Simulation summary

TeAsI (space group P2_1/m), +2.4% biaxial strain in (100), no Poisson relaxation / GLLB-SC / electron effective mass: 0.30 electron masses
C16H4Br4N4 (space group P-1), +3.6% biaxial strain in the (100) plane / r2SCAN+D3(BJ) (remark: doubtful) / electron effective mass: 2.59 electron masses
beta-Lu2Si2O7, P = 4.5 GPa / r2SCAN+D3(BJ)-ATM / electron effective mass: 0.49 electron masses
Sc2Mg3O6 (space group R3m) / r2SCAN+rVV10 / electron effective mass: 0.78 electron masses
Ga2Zn3CdAg2S8 (space group P1), +3% [010] uniaxial strain / GGA-PBEsol / electron effective mass: 0.15 electron masses
SrInGaO4 (space group Imma) / GGA-PBEsol / electron effective mass: 0.28 electron masses
open-framework Si (Si24), uniaxial [001] strain of +1.6%, laterally clamped / GFN1-xTB (tight binding) (remark: doubtful: the result may have an error that comes from the set-up or the analysis) / electron effective mass: 0.41 electron masses; vs experimental value: unstrained Si (phase not stated): electron mass 0.19 m_e (lowest value of the anisotropic mass)
Hf2ZrBaO7 (space group C2) / mBJ (remark: doubtful) / electron effective mass: 1.94 electron masses
ZnCdMg2O4 (space group P3m1), +2.4% biaxial strain in (0001), no Poisson relaxation / GGA-PBEsol / electron effective mass: 0.23 electron masses
C2H6Hg (space group P2_1/c) / r2SCAN+D3(BJ) (remark: doubtful) / electron effective mass: 1.19 electron masses
UAg2F8 (space group I4/mmm) / HSE06 (remark: doubtful) / electron effective mass: 5.21 electron masses
C7H9NO2Se (space group P1), on the lattice of C7H9NO2S / rVV10 (remark: doubtful: the cell isn't fully relaxed) / electron effective mass: 1.25 electron masses
TiHgCu2S4 (space group I-42m), +1.5% [100] uniaxial strain / HSE06 / electron effective mass: 0.65 electron masses
SnMnLi2S4 (space group Pc) / r2SCAN+rVV10 / electron effective mass: 0.84 electron masses
LiCd2GaS4 (space group I-4), +3% biaxial strain in the (001) plane / GGA-PBEsol / electron effective mass: 0.20 electron masses
CdLi4N2 (space group C2/m), +2.4% biaxial strain in (0001), no Poisson relaxation / GGA-PBEsol (remark: doubtful) / electron effective mass: 0.62 electron masses
HfCs2F4Cl2 (space group C2/m) / r²SCAN / electron effective mass: 3.29 electron masses
PbSr2H8 (space group C2/m) / GGA-PBEsol / electron effective mass: 0.52 electron masses
CO2-I, P = 4 GPa / r2SCAN+D3(BJ) / electron effective mass: 0.78 electron masses
Li2ZnSi (space group F-43m) / r²SCAN / electron effective mass: 0.43 electron masses
C18H12N4 (space group P-1), P = 1 GPa / MVS / electron effective mass: 1.20 electron masses
NaScSe2 (space group P3m1), on the lattice of CuScSe2 / TASK (remark: doubtful) / electron effective mass: 1.24 electron masses
MoSe2 (space group P-6m2) / r2SCAN+D3(BJ) / electron effective mass: 0.68 electron masses; vs experimental value: MoSe2 (P63/mmc): electron mass 0.8 m_e (monolayer)
PbNiLuLi (space group F-43m) / HSE06 / electron effective mass: 0.46 electron masses